Within harmonic transition-state theory on r2SCAN+rVV10//rev-vdW-DF2, the reaction HCOOH* → HCOO* + H* on Ru(0001) precovered with 1.9 (EtCp) per nm² (1.59 nm² cell) (remark: the same calculation in rev-vdW-DF2 missed its lab check on clean surfaces' barriers; any barrier to entering the layer is left out) is found to have a decadic logarithm of the reactive sticking coefficient at 300 °C in the absence of blocking by the layer of 0.0.
Within harmonic transition-state theory on RPBE//rev-vdW-DF2, the surface reaction Si$_{2}$H$_{6}$(ads) → 2 SiH$_{3}$(ads) on Mo(110) with N(CH$_{3}$)$_{2}$ preadsorbed at a coverage of 4.5 nm⁻² (1.12 nm² cell) (remark: only an estimate, as no saddle converged) is found to have a decadic logarithm of the reactive sticking coefficient at 300 °C in the absence of blocking by the layer of -24.3.